Calculated properties

a-InGaZnO4 (low density, 4.75 g/cc), Ga atom (neighbours O at 1.80, 1.81, 1.84 and 1.88 Å; nearest metal In at 2.99 Å; 2.21 Å from the defect) at an O vacancy (charge +2; the missing O was bonded to 3 In and 1 Ga; nearest metals In at 2.0 Å, Ga at 2.2 Å, In at 2.4 Å, In at 2.8 Å and Zn at 3.5 Å) by HSE06 on r2SCAN geometries (remark: such values missed their lab check; a learned potential made the glass) → ⁷¹Ga C_Q 11.9 MHz, quadrupolar asymmetry parameter η_Q 0.68
In-Ga-Zn oxide (amorphous, 1:3:6 metal atomic ratio), Ga atom (with a share of the trapped electrons; neighbours O at 1.86, 1.89 and 1.97 Å; nearest metal Ga at 2.58 Å; 1.31 Å from the defect) at an O vacancy (charge 0; the missing O was bonded to 2 Ga and 1 Zn; nearest metals Ga at 1.3 Å, Ga at 1.3 Å, Zn at 3.0 Å, Zn at 3.0 Å and Zn at 3.5 Å) by LAK on r2SCAN geometries (remark: such values missed their lab check; a learned potential made the glass; includes a lasting rearrangement of the glass) → ⁷¹Ga C_Q 18.4 MHz, quadrupolar asymmetry parameter η_Q 0.59
a-In-Ga-O (cation ratio In:Ga = 1:1), Ga atom (bonded to 5 O; to 4 O without the defect; 3.49 Å from the defect) at interstitial H (charge -1; as H on metal; nearest metals In at 1.7 Å, In at 2.0 Å, Ga at 3.2 Å, Ga at 3.5 Å and In at 3.5 Å) by r2SCAN (remark: such values missed their lab check; a learned potential made the glass; usually not the lowest form at this charge; includes a lasting rearrangement of the glass) → ⁷¹Ga C_Q -9.1 MHz, quadrupolar asymmetry parameter η_Q 0.13
In-Ga-Zn oxide (amorphous, 3:2:1 metal atomic ratio), Ga atom (bonded to 4 O at 1.79 to 1.90 Å) (the higher in coupling of 2 such), quenched, defect-free, sample ID 1 by r2SCAN with semicore states (remark: such values missed their lab check; a learned potential made the glass) → ⁷¹Ga C_Q 18.4 MHz
In-Ga-Zn oxide (amorphous, 1:3:2 metal atomic ratio), Ga atom (bonded to 4 O at 1.85 to 1.97 Å), quenched, defect-free, sample ID 4 by r2SCAN (remark: such values missed their lab check; a learned potential made the glass) → ⁷¹Ga C_Q -20.0 MHz, quadrupolar asymmetry parameter η_Q 0.87
amorphous In-Ga oxide (In:Ga = 1:5), Ga atom (bonded to 4 O at 1.80 to 1.89 Å), defect-free, quenched sample 1 by r2SCAN (remark: such values missed their lab check; a learned potential made the glass) → ⁷¹Ga C_Q 20.3 MHz, quadrupolar asymmetry parameter η_Q 0.74
glassy Ga2O3, Ga atom (bonded to 4 O; 3.12 Å from the defect) at an O vacancy holding one H (charge +1; as H on metal; the missing O was bonded to 3 Ga; nearest metals Ga at 1.7 Å, Ga at 2.0 Å, Ga at 2.0 Å, Ga at 2.9 Å and Ga at 3.1 Å) by HSE06 on r2SCAN geometries (remark: such values missed their lab check; a learned potential made the glass) → ⁷¹Ga C_Q 22.6 MHz
In-Ga-Zn oxide (amorphous, 2:2:1 metal atomic ratio), Ga atom (bonded to 4 O; 2.72 Å from the defect) at interstitial H (charge -1; as a hydroxyl; nearest metals In at 2.6 Å, Ga at 2.7 Å, In at 2.8 Å, In at 2.9 Å and In at 2.9 Å) by r2SCAN (remark: such values missed their lab check; a learned potential made the glass; the structure isn't a minimum in HSE06; metals trap two of the electrons, and in HSE06 such forms are almost never as stable as charge +1; includes a lasting rearrangement of the glass) → ⁷¹Ga C_Q 11.6 MHz, quadrupolar asymmetry parameter η_Q 0.23
a-Ga-Zn-O (cation ratio Ga:Zn = 1:1), Ga atom (bonded to 4 O at 1.81 to 1.90 Å), quenched, defect-free, sample ID 2 by r2SCAN with semicore states (remark: such values missed their lab check; a learned potential made the glass) → ⁷¹Ga C_Q 26.4 MHz
In-Ga-Zn oxide (amorphous, 2:3:1 metal atomic ratio), Ga atom (bonded to 5 O; 3.49 Å from the defect) at an O vacancy (charge 0; the missing O was bonded to 1 In and 2 Ga; nearest metals In at 1.4 Å, Ga at 2.0 Å, Ga at 2.5 Å, Zn at 3.5 Å and Ga at 3.5 Å) by r2SCAN (remark: such values missed their lab check; a learned potential made the glass) → ⁷¹Ga C_Q -20.8 MHz, quadrupolar asymmetry parameter η_Q 0.40
In-Ga-Zn oxide (amorphous, 1:1:2 metal atomic ratio), Ga atom (bonded to 4 O at 1.83 to 1.89 Å) (the lower in coupling of 2 such), quenched, defect-free, sample ID 4 by HSE06 on r2SCAN geometries (remark: such values missed their lab check; a learned potential made the glass) → ⁷¹Ga C_Q -14.0 MHz
In-Ga-Zn oxide (amorphous, 1:4:1 metal atomic ratio), Ga atom (bonded to 5 O at 1.84 to 2.15 Å), quenched, defect-free, sample ID 2 by LAK on r2SCAN geometries (remark: such values missed their lab check; a learned potential made the glass) → ⁷¹Ga C_Q -20.0 MHz
In-Ga-Zn oxide (amorphous, 1:1:4 metal atomic ratio), Ga atom (bonded to 4 O; 3.88 Å from the defect) at interstitial H (charge -1; as a hydroxyl; nearest metals Zn at 2.4 Å, Zn at 2.4 Å, Ga at 3.1 Å, In at 3.4 Å and Ga at 3.4 Å) by HSE06 on r2SCAN geometries (remark: such values missed their lab check; a learned potential made the glass; metals trap two of the electrons, and in HSE06 such forms are almost never as stable as charge +1) → ⁷¹Ga C_Q -15.4 MHz
In-Ga-Zn oxide (amorphous, 2:1:1 metal atomic ratio), Ga atom (neighbours O at 1.80, 1.83, 1.86 and 1.89 Å; nearest metal Ga at 3.13 Å; 2.51 Å from the defect) at interstitial H (charge +1; as a hydroxyl; nearest metals Ga at 2.5 Å, In at 2.7 Å, In at 3.0 Å, In at 3.3 Å and Zn at 3.5 Å) by HSE06 on r2SCAN geometries (remark: such values missed their lab check; a learned potential made the glass) → ⁷¹Ga C_Q 21.6 MHz, quadrupolar asymmetry parameter η_Q 0.41
a-In-Ga-O (cation ratio In:Ga = 1:2), Ga atom (bonded to 4 O; 2.94 Å from the defect) at an O vacancy holding one H (charge -1; as H on metal; the missing O was bonded to 4 Ga; nearest metals Ga at 1.7 Å, Ga at 2.0 Å, Ga at 2.2 Å, Ga at 2.2 Å and Ga at 3.3 Å) by HSE06 on r2SCAN geometries (remark: such values missed their lab check; a learned potential made the glass; it may ionize in a larger cell; metals trap two of the electrons, and in HSE06 such forms are almost never as stable as charge +1) → ⁷¹Ga C_Q 7.6 MHz
In-Ga-Zn oxide (amorphous, 2:1:3 metal atomic ratio), Ga atom (bonded to 5 O at 1.88 to 2.01 Å), quenched, defect-free, sample ID 1 by LAK on r2SCAN geometries (remark: such values missed their lab check; a learned potential made the glass) → ⁷¹Ga C_Q 22.3 MHz
amorphous In-Ga-Zn oxide (In:Ga:Zn = 3:1:2), Ga atom (bonded to 5 O; 3.14 Å from the defect) at an O vacancy (charge 0; the missing O was bonded to 2 In and 1 Ga; nearest metals In at 1.7 Å, In at 2.3 Å, Ga at 2.4 Å, Ga at 3.1 Å and Zn at 3.5 Å) by HSE06 on r2SCAN geometries (remark: such values missed their lab check; a learned potential made the glass; it may ionize in a larger cell) → ⁷¹Ga C_Q -19.7 MHz
amorphous Ga-Zn oxide (Ga:Zn = 5:1), Ga atom (neighbours O at 1.84, 1.87 and 1.88 Å; H at 1.52 Å; nearest metal Zn at 2.94 Å; 1.52 Å from the defect) at an O vacancy holding one H (charge -1; as H on metal; the missing O was bonded to 3 Ga; nearest metals Ga at 1.5 Å, Ga at 1.7 Å, Ga at 2.1 Å, Ga at 3.2 Å and Ga at 3.4 Å) by LAK on r2SCAN geometries (remark: such values missed their lab check; a learned potential made the glass; metals trap two of the electrons, and in HSE06 such forms are almost never as stable as charge +1) → ⁷¹Ga C_Q -23.7 MHz, quadrupolar asymmetry parameter η_Q 0.53
a-Ga-Zn-O (cation ratio Ga:Zn = 2:1), Ga atom (bonded to 4 O; 3.04 Å from the defect) at an O vacancy holding one H (charge -1; as H on metal; the missing O was bonded to 2 Ga and 1 Zn; nearest metals Ga at 1.3 Å, Ga at 2.0 Å, Zn at 2.1 Å, Ga at 3.1 Å and Ga at 3.3 Å) by LAK on r2SCAN geometries (remark: such values missed their lab check; a learned potential made the glass; metals trap two of the electrons, and in HSE06 such forms are almost never as stable as charge +1) → ⁷¹Ga C_Q -14.2 MHz
In-Ga-Zn oxide (amorphous, 4:1:1 metal atomic ratio), Ga atom (bonded to 5 O at 1.88 to 2.00 Å), quenched, defect-free, sample ID 2 by LAK on r2SCAN geometries (remark: such values missed their lab check; a learned potential made the glass) → ⁷¹Ga C_Q 7.5 MHz
a-In-Ga-O (cation ratio In:Ga = 3:1), Ga atom (bonded to 4 O; 2.97 Å from the defect) at interstitial H (charge -1; as a hydroxyl; nearest metals In at 2.6 Å, In at 2.8 Å, In at 2.8 Å, In at 2.9 Å and Ga at 3.0 Å) by LAK on r2SCAN geometries (remark: such values missed their lab check; a learned potential made the glass; the structure isn't a minimum in HSE06; it may ionize in a larger cell; metals trap two of the electrons, and in HSE06 such forms are almost never as stable as charge +1; includes a lasting rearrangement of the glass) → ⁷¹Ga C_Q 15.0 MHz